When Sc3Fe3GaGe2 in P-62m, no. 189 is calculated with r2SCAN meta-GGA, the density is 5.80 g/cm³, the energy above competing phases is 52 meV/atom, the cohesive energy is 4.61 eV/atom and the states at Fermi level is 0.37 per eV per atom. When L10 Ni2FeGa in I4/mmm, no. 139 is calculated with r2SCAN meta-GGA, the density is 8.65 g/cm³, the energy above competing phases is 24 meV/atom, the cohesive energy is 4.44 eV/atom and the states at Fermi level is 1.09 per eV per atom.